First-principles data

Formula & Symmetry & System & Theory & Remark & Energy of formation [eV] \\
\hline
MgCrO4 (magnesium chromate) & C2/m & neutral Mg vacancy (V_Mg) (site 2 of 2), 24-atom supercell, referenced to the pure elements & TM & doubtful: it includes the strain energy of another functional's geometry & 9.13 \\
Cl2F2Tc & Cmmm & neutral Cl-on-Tc antisite (Cl_Tc), 30-atom supercell, referenced to the pure elements & r2SCAN & doubtful: it includes the strain energy of another functional's geometry & 6.02 \\
D03 Mg3Y & Fm-3m & neutral Mg vacancy (next to 8 Mg), 32-atom cell, Y-rich & PBEsol & doubtful & 1.64 \\
Hf6Ir5Rh & P-1 & neutral Ir vacancy (next to 7 Hf and 4 Ir), 24-atom cell, from the pure elements & MS-B86bl & doubtful: it includes the strain energy of another functional's geometry & 2.44 \\
Al2Au4Sr3 & C2/m & neutral Au interstitial (Au_i), 27-atom supercell, referenced to the pure elements & PBEsol & - & 0.42 \\
Pd3Sn2S2 & I213 & neutral Sn-on-S antisite, 28-atom cell, from the pure elements & PBEsol & - & 0.55 \\
MgHg3Zn2S6 & Cm & neutral Hg-on-Zn antisite (site 2 of 2), 36-atom cell, from the pure elements & WC & doubtful: it includes the strain energy of another functional's geometry & 0.76 \\
ordered Hg0.4Zn0.6Se & Cm & neutral Se vacancy (V_Se) (site 2 of 5), 30-atom supercell, referenced to the pure elements & SG4 & doubtful: it includes the strain energy of another functional's geometry & 1.68 \\
ordered Si0.5Ge0.3Sn0.2 & Imm2 & neutral Ge vacancy (V_Ge) (site 3 of 3), 30-atom supercell, referenced to the pure elements & r2SCAN-L & doubtful: it includes the strain energy of another functional's geometry & 3.23 \\
Co4IrTa & F-43m & neutral Co vacancy (V_Co), 24-atom supercell, referenced to the pure elements & PBEsol & - & 1.18 \\
Sr2CuSi & R3m & neutral H interstitial, 28-atom cell, from the pure elements & r2SCAN+SOC & - & -0.49 \\
CuInNi2 & I-4m2 & neutral In vacancy (V_In), 32-atom supercell, referenced to the pure elements & OFR2 & doubtful: it includes the strain energy of another functional's geometry & 2.35 \\
Mn3S8Y3 & R-3m & neutral Mn vacancy (V_Mn) (4-fold site), 28-atom supercell, referenced to the pure elements & HSE06 & not the ground state; doubtful: it includes the strain energy of another functional's geometry & 4.17 \\
Au2Sn2Sr3 & C2/m & neutral Au-on-Sn antisite (Au_Sn), 28-atom supercell, referenced to the pure elements & r2SCAN & - & 0.12 \\
Cu2InMg & P6_3/mmc & neutral Mg-on-In antisite (Mg_In), 32-atom supercell, referenced to the pure elements & r2SCAN+SOC & doubtful: it includes the strain energy of another functional's geometry & 0.24 \\
C4NZr5 & C2/m & neutral C vacancy (V_C) (site 1 of 2), 30-atom supercell, referenced to the pure elements & SG4 & doubtful: it includes the strain energy of another functional's geometry & 1.25 \\
Au7CuSn8 & P-3m1 & neutral Au-on-Sn antisite (Au_Sn) (site 3 of 4), 48-atom supercell, referenced to the pure elements & SG4 & doubtful: it includes the strain energy of another functional's geometry & 0.84 \\
CoCu7 & I4/mmm & neutral Co-on-Cu antisite (site 3 of 3), 32-atom cell, Cu-rich & r2SCAN & doubtful: the run may have ended in a false, metastable or unconverged electronic or spin state & 0.02 \\
ZrV4W & F-43m & neutral V-on-Zr antisite, 24-atom cell, from the pure elements & LAK & doubtful: it includes the strain energy of another functional's geometry & -0.48 \\
InGa3Al2As6 & P1 & neutral Li interstitial, 36-atom cell, from the pure elements & PET-OMAD-S (machine-learned potential) & - & -0.70 \\
ordered Cs0.5Rb0.5H & P4/mmm & neutral Rb vacancy (V_Rb), 32-atom supercell, referenced to the pure elements & MACE-MPA-0 (machine-learned potential) & - & 0.45 \\
Co2IrNb & P4/mmm & neutral Nb vacancy (V_Nb), 32-atom supercell, referenced to the pure elements & PBEsol & - & 4.39 \\
O7P2V & P1 & neutral vanadium-on-P antisite, 40-atom supercell, referenced to the pure elements & PBEsol & doubtful: it relaxed to a cell whose proportions differ from the given one's by over 8% & -0.45 \\
Au2Ge3Sr2 & P2_1/m & neutral Au interstitial (Au_i), 28-atom supercell, referenced to the pure elements & optB88-vdW & doubtful: it includes the strain energy of another functional's geometry & 1.17 \\